Computed values

When a surface Hf atom (bonded to 4 O, 2 F and H; 1.1 Å below the adsorbate-free surface's top heavy atom) beside intact adsorbed SiH4 on surface-fluorinated monoclinic HfO2(001) bearing 7.6 bridging fluorine atoms per square nanometer (surface coverage 0.95 nm⁻²) is calculated with PBEsol ΔSCF on r2SCAN+rVV10 geometries (remark: its lab check passed, but had no case like this; one of several forms of this termination; the surface is metastable, as it has a lower form; its calibration, in a metal, may not carry over; less sure for a transition metal in a compound), the E_B(Hf 4f7/2) (adsorbate-free surface E_vac = 0, calibrated to one experimental line) is 22.28 eV.